Simulation summary

zincblende silicon carbide, diffusion of silicon-site germanium via silicon vacancies, path: the lowest for long-range travel, charge -1 by DFT (PBEsol) (remark: a change of spin could lower the barrier; not checked against measurements) → migration barrier 3.49 eV
adsorbed Pt monomer on Rh(111) stretched biaxially by 3% by transition-state theory on PBEsol (remark: not checked against measurements; only a scale, as the barrier is under 3 kT) → rate per path of hopping in the easiest direction (400 °C) 1.4e+11 s⁻¹
LiRh3 [Imm2], (100) top surface, current in that plane and perpendicular to [001], single crystal with fully diffuse surfaces by r2SCAN + a Boltzmann size-effect model (remark: not checked against measurements; its bulk resistivity comes from a calculation that missed its lab check) → thin-film resistivity at 295 K (5 nm thick) 27.1 μΩ cm, thin-film resistivity at 295 K (10 nm thick) 23.0 μΩ cm, thin-film resistivity at 295 K (20 nm thick) 20.7 μΩ cm
wurtzite aluminum nitride [No. 186], potassium replacing aluminum, charge +1, spin 3/2, about C3v symmetry, nucleus: Al with 4 N at 1.86 to 1.91 Å, 1.91 Å from the atom with the most spin, mean of 3 alike by r2SCAN on HSE06 geometries (remark: a state with opposed spins is lower; the ground state is unsure) → quadrupole coupling eQVzz/h of ²⁷Al 6.42 MHz, net spin on the atom (in its Voronoi cell) -0.001 electrons
thermal atomic layer deposition of W on W(110) from WF$_{6}$ and CH$_{3}$OH, with WF$_{6}$ dosed first, doses: 10 Pa for 2 s then 100 Pa for 10 s, with 5 s purges by a mean-field microkinetic model on RPBE//rev-vdW-DF2 (worse than guessing on published processes) (remark: this model missed its lab check; saturation is unsure, as dense layers rebuild the surface; no growth of W; that may be false, as this functional puts deposition too far uphill) → net W growth per cycle (100 °C) 0.00 atoms/nm²
hydroxylated anatase TiO$_{2}$(001) at a terminal OH coverage of 4.7 nm⁻², N atom (in C6H16N2Ti; bonded to 2 C and Ti; one of 2 alike) of the adsorbed product of the step O-H* + O-Ti(NEtMe)3* → (O)2Ti(NEtMe)2* + HNEtMe (earlier: Ti(NEtMe)4 binds at O-H and loses NEtMe as HNEtMe), surface coverage 0.78 nm⁻² by PBEsol ΔSCF on r2SCAN+rVV10 geometries (remark: not checked against measurements; the real surface's full reconstruction is left out; the product may have lower forms) → core-level N 1s binding-energy shift (relative to N bonded to 2 C and Ti in gaseous Ti(NEtMe)4) 0.44 eV
a-In–Ga–Zn–O with cation ratio In:Ga:Zn = 4:1:1, O atom (bonded to 2 In, 1 Ga and 1 Zn; 3.05 Å from the defect) at an O vacancy (charge +2; the missing O was bonded to 4 In; nearest metals In at 2.0 Å, In at 2.6 Å, In at 2.6 Å, In at 2.7 Å and In at 3.6 Å) by HSE06 on r2SCAN geometries (remark: such values missed their lab check; a learned potential made the glass; includes a lasting rearrangement of the glass) → quadrupole coupling C_Q of ¹⁷O 3.06 MHz
wurtzite-type Al$_{0.86}$Sc$_{0.14}$N(0001) capacitor with Nb-terminated NbN(111) electrodes at zero bias, 8-cation-plane alloy slab with ordered zigzag chains of the minor cation, NbN in the NaCl structure epitaxially strained to the slab, atomically abrupt contacts, no domain walls by r2SCAN+rVV10 (remark: not checked against measurements) → lower principal strain of the electrode to fit the film (positive if tensile) 1.6 %, higher principal strain of the electrode to fit the film (positive if tensile) 1.9 %
a single Cr adatom at a close-packed step of Pt(100) by r2SCAN+rVV10 → distance to the nearest Pt atom (at the step's foot) 2.52 Å, Bader charge (at the step's foot) 1.04 e, magnitude of its Hirshfeld spin moment (at the step's foot) 3.57 μB
amorphous In-Zn oxide (In:Zn = 1:5), O atom (bonded to 2 In and 2 Zn; 2.86 Å from the defect) at interstitial H (charge +1; as a hydroxyl; nearest metals Zn at 2.3 Å, Zn at 2.4 Å, In at 2.5 Å, In at 2.7 Å and Zn at 2.9 Å) by HSE06 on r2SCAN geometries (remark: such values missed their lab check; a learned potential made the glass) → quadrupole coupling C_Q of ¹⁷O 4.73 MHz
h-BN [P63/mmc], B on N's site, at the measured lattice, charge +1, spin 1/2, about C1 symmetry, nucleus: B with 3 B at 1.69 to 1.83 Å and 1 N at 1.77 Å, part of the defect and with the most spin by PBEsol on HSE06 geometries (remark: the state is in doubt) → isotropic ¹¹B hyperfine coupling a 14.0 MHz, axial ¹¹B hyperfine coupling b (A∥ = a + 2b) 30.2 MHz, quadrupole coupling eQVzz/h of ¹¹B -3.27 MHz, net spin on the atom (in its Voronoi cell) 0.359 electrons
diffusion of the substitutional Cl–V_Rh complex along the [1-10]-axis Σ3 (112) symmetric tilt grain boundary of RhAl (CsCl type) by DFT (PBEsol) (remark: not checked against measurements) → migration barrier (along [1-10]) 4.26 eV
bare (110)-oriented GaSb substrate, etch step *GaF + HF(g) → *GaF-F + H (on 1 Sb), where F is shared with Ga (HF splitting its H-F bond; once the site has reacted with 1 HF), cell area 1.58 nm² by r2SCAN+rVV10 → length of the new Ga-F bond in the product 2.01 Å
monoclinic ZrO2 [P21/c], Cl on O's site next to Hf on Zr's site, charge +1, on the O site with 3 Zr at 2.05 to 2.16 Å by DFT (r2SCAN) → Bader charge of O (one atom 3.2 Å from the defect's centre) -1.33 e, Bader charge of O (mean over 2 atoms 3.4 Å from the defect's centre) -1.35 e, Bader charge of O (one atom 3.5 Å from the defect's centre) -1.35 e, Bader charge of Zr (one atom 3.5 Å from the defect's centre) 2.59 e, Bader charge of O (mean over 2 atoms 3.8 Å from the defect's centre) -1.30 e, Bader charge of Zr (one atom 4.4 Å from the defect's centre) 2.66 e
InAlP$_{2}$ (P-4m2) at a substitutional Cd doping level of 1.4×10²¹/cm³ (12.5% of In positions), atomically ordered alloy, neutral dopants on a regular lattice, r2SCAN cell of the dopant-free crystal, SOC off by LAK on r2SCAN geometries (remark: not checked against measurements) → Fermi level below the valence band edge (undoped host with as many holes in jellium) 0.279 eV
3C-SiC crystal (F-43m) with 1.5×10²¹ thallium atoms per cubic centimeter incorporated on 3.12% of its carbon sites, without spin-orbit coupling, periodic arrangement of neutral dopant atoms, undoped bulk r2SCAN cell dimensions by TASK on r2SCAN geometries (remark: not checked against measurements; the conduction band edge is ill-defined) → shift on doping of the lowest level into which the conduction band edge splits (minority spin) -0.456 eV, spectral weight of the lowest level into which the conduction band edge splits (minority spin) 30 %, shift on doping of the second-lowest level into which the conduction band edge splits (minority spin) 0.240 eV, spectral weight of the second-lowest level into which the conduction band edge splits (minority spin) 63 %